crystal & space group & method & remark & result \\
\hline
FeMg$_{2}$SbO$_{6}$ & R3, No. 146 & r2SCAN+U & - & mean local plus induced spin moment per Fe atom 5 Bohr magnetons \\
IrTlLiF$_{6}$ & C2/c, No. 15 & r2SCAN meta-GGA & Some of its fitted couplings may be false, so none of these values can be relied on & mean local plus induced spin moment per Ir atom 1 Bohr magnetons \\
NaFeTc2O8 & C2/m & r2SCAN meta-GGA & - & mean local plus induced spin moment per Fe atom 2.99 Bohr magnetons \\
IrRbF$_{5}$ & C2/c, No. 15 & r2SCAN meta-GGA & - & mean local plus induced spin moment per Ir atom 1 Bohr magnetons \\
HfCrPtO$_{6}$ & P4$_{2}$nm, No. 102 & r2SCAN meta-GGA & - & mean local plus induced spin moment per Cr atom 2 Bohr magnetons \\
trirutile FeNiLiF$_{6}$ & P4$_{2}$nm, No. 102 & r2SCAN+U & - & mean local plus induced spin moment per Ni atom 2 Bohr magnetons; mean local plus induced spin moment per Fe atom 5 Bohr magnetons \\
NiBa$_{2}$F$_{6}$ & Cmce, No. 64 & r2SCAN+U & - & mean local plus induced spin moment per Ni atom 2 Bohr magnetons \\
InMnCdBr$_{5}$ & C2/c, No. 15 & r2SCAN+U+rVV10 & - & mean local plus induced spin moment per Mn atom 5 Bohr magnetons \\
ScGa2MoO6 & C2/c & r2SCAN+U & - & mean local plus induced spin moment per Mo atom 3 Bohr magnetons \\
C14H18Cu2N2O14 & P-1 & r2SCAN+rVV10 & - & mean local plus induced spin moment per Cu atom 1 Bohr magnetons \\
CrGa$_{2}$S$_{4}$ & P-1, No. 2 & r2SCAN meta-GGA & - & mean local plus induced spin moment per Cr atom 3.91 Bohr magnetons \\
TcBa$_{2}$O$_{4}$ & I4/mmm, No. 139 & r2SCAN meta-GGA & - & mean local plus induced spin moment per Tc atom 2.66 Bohr magnetons \\
CoAgFr$_{2}$F$_{6}$ & Immm, No. 71 & r2SCAN+U & - & mean local plus induced spin moment per Co atom 4 Bohr magnetons \\
CuGdO$_{3}$ & Pnma, No. 62 & r2SCAN meta-GGA & - & mean local plus induced spin moment per Gd atom 7 Bohr magnetons \\
CoSrF$_{4}$ & Ama2, No. 40 & r2SCAN+U & - & mean local plus induced spin moment per Co atom 3 Bohr magnetons \\
Co2N & Pnnm & r2SCAN meta-GGA & With all its spins parallel, the crystal lies 28 meV per spin above this order in r2SCAN, which is far less than in the model. So its spins don't follow the model, and none of these values can be relied on & mean local plus induced spin moment per Co atom 1.04 Bohr magnetons \\
VAl$_{4}$MgO$_{8}$ & R3m, No. 160 & r2SCAN+U & - & mean local plus induced spin moment per V atom 3 Bohr magnetons \\
Cu(HSeO$_{3}$)$_{2}$·2H$_{2}$O & P2$_{1}$/c, No. 14 & r2SCAN+U+rVV10 & - & mean local plus induced spin moment per Cu atom 1 Bohr magnetons \\
CoMg$_{2}$LaSr & P4/mmm, No. 123 & r2SCAN meta-GGA & - & mean local plus induced spin moment per Co atom 0.46 Bohr magnetons \\
MoCuTeO$_{6}$ & P-42$_{1}$m, No. 113 & r2SCAN+U+rVV10 & - & mean local plus induced spin moment per Cu atom 1 Bohr magnetons \\
Ti$_{3}$SeBr$_{7}$ & P3, No. 143 & r2SCAN+U+rVV10 & - & mean local plus induced spin moment per Ti atom 1 Bohr magnetons \\
(VO)2F4·3H2O & C2/c & r2SCAN+U+rVV10 & - & mean local plus induced spin moment per V atom 1 Bohr magnetons \\
ThAg$_{3}$Br$_{8}$ & R-3m, No. 166 & r2SCAN meta-GGA & - & mean local plus induced spin moment per Ag atom 0.18 Bohr magnetons \\
NiCoP$_{2}$O$_{7}$ (cobalt nickel pyrophosphate) & C2, No. 5 & r2SCAN+U & - & mean local plus induced spin moment per Ni atom 2 Bohr magnetons; mean local plus induced spin moment per Co atom 3 Bohr magnetons \\
InV$_{2}$ & I4/mmm, No. 139 & r2SCAN meta-GGA & With all its spins parallel, the crystal lies 19 meV per spin above this order in r2SCAN, which is far less than in the model. So its spins don't follow the model, and none of these values can be relied on & mean local plus induced spin moment per V atom 1.51 Bohr magnetons \\
MnAg$_{2}$Br$_{5}$ & Cm, No. 8 & r2SCAN meta-GGA & - & mean local plus induced spin moment per Mn atom 4.75 Bohr magnetons \\
K3Tl3MnO8 & R-3m & r2SCAN meta-GGA & - & mean local plus induced spin moment per Mn atom 3 Bohr magnetons \\
MnGa2O4 & I-4 & r2SCAN+U & - & mean local plus induced spin moment per Mn atom 5 Bohr magnetons \\
NiZn$_{2}$SeO$_{6}$ & C2/c, No. 15 & r2SCAN+U & - & mean local plus induced spin moment per Ni atom 2 Bohr magnetons \\
OsPtBaO$_{6}$ & P312, No. 149 & r2SCAN meta-GGA & - & mean local plus induced spin moment per Os atom 1.98 Bohr magnetons \\
Li6VCl8 & Fm-3m & r2SCAN+U & - & mean local plus induced spin moment per V atom 3 Bohr magnetons \\
GaFe$_{2}$AgTe$_{4}$ & I-42m, No. 121 & r2SCAN meta-GGA & - & mean local plus induced spin moment per Fe atom 3.67 Bohr magnetons \\